CHGNet 0.3.0 (machine-learned potential) predicts that a 2D sheet of WTe2 (remark: without LO-TO splitting) has a highest Γ-point phonon frequency of 184 cm-1.